CdSnTe2 (space group R-3m) by HSE06 => formation energy -0.34 eV per atom
Ba2PbF6 (space group Immm, no. 71), +0.8% biaxial strain in the (010) plane by HSE06 => theoretical smallest direct gap 6.740 eV, energy relative to the unstrained cell 0.772 meV/atom, mean in-plane stress, positive in tension 0.805 GPa
K2ZnSnSeTe3 (space group Cm) by vdW-DF2 => density of states within about 0.2 eV of the Fermi level 0.294 states/eV per atom
Zn4OTeS2 (space group P-42m, no. 111) by OFR2 (remark: doubtful: the gap is so narrow that the bands may be crossed or inverted) => theoretical band gap 0.14 eV
RbYSTe (space group R3m, no. 160) by LAK => hole mass (harmonic mean over directions) 0.488 m_e
Ge3S2Se3Te (space group P3m1, no. 156) by r2SCAN-L => density of states within about 0.2 eV of the Fermi level 0.313 states/eV per atom
FeCo4Pd (space group P3m1, no. 156) by HSE06 => volume 12.8 Å³ per atom
L12 VCo3 by HISS => theoretical band gap 0.00 eV
CoBr3 (space group C2/m, no. 12), on the lattice of IrBr3 by r2SCAN => theoretical smallest direct gap 1.351 eV
Sn5C4Si3 (space group P3m1) by r2SCAN => formation energy 0.53 eV per atom
LuRu2Ga2B (space group P4/mmm) by PBEsol+DMFT => largest lasting moment of a d shell in the paramagnet 0.000 μB, largest instantaneous moment of a d shell 1.461 μB, mass enhancement of the quasiparticles 1.084
MgZr3Ti2 (space group P4/mmm, no. 123) by PBEsol (remark: without LO-TO splitting) => highest zone-center phonon 237 cm⁻¹
Be2CdZnSe4 (space group Amm2) by PBEsol => volume 20.8 Å³ per atom
Zr2CrFe3 (space group R-3m, no. 166) by PBEsol+SOC (remark: not the ground state; doubtful: the result may owe much to the strain of another method's geometry) => magnetic moment 0.71 μB per atom
half-Heusler ZrPdSn by PBEsol => formation energy -0.84 eV per atom
Li3ScBi2 (space group P-3m1, no. 164) by PBEsol => elastic constant C33 70.11 GPa, elastic constant C44 31.03 GPa, Poisson's ratio (Hill average) 0.221, longitudinal speed of sound in a polycrystal 3.541 km/s, transverse speed of sound in a polycrystal 2.119 km/s, elastic Debye temperature 255.1 K